a freestanding HfO₂ membrane with (001) faces and 6 cation layers, derived from the monoclinic P21/c polymorph (2×1 cell, bare faces, 1 tantalum in place of hafnium and 1 nitrogen in place of oxygen per 53 Å² cell, dopants in the first cation layer from the surface) was studied in r2SCAN on r2SCAN+rVV10 geometries (remark: not checked against measurements), where its incorporation energy of Ta from monoclinic TaON, with monoclinic HfO₂ as by-product equals -0.120 eV per Ta and its E_vac offset change vs. undoped film (dopant-side face − far face) equals -0.41 eV.